0.5 µm of AlInAs2, doped to 1e15 cm⁻³ was studied in VASP (PBE), where its V_BD equals 19.7 V, its log₁₀ tunnelling current density at breakdown equals 2.28 A/cm², its threshold for impact ionisation by electrons equals 2.67 eV and its drift velocity of electrons at the breakdown electric field equals 0.545 10⁷ cm/s.
10 µm of 2H-GaN, doped to 6e15 cm⁻³ was studied in VASP (mBJ), where its V_BD equals 2020 V, its critical electric field strength E_cr equals 2.60 MV/cm and its drift velocity of electrons at the breakdown electric field equals 0.921 10⁷ cm/s.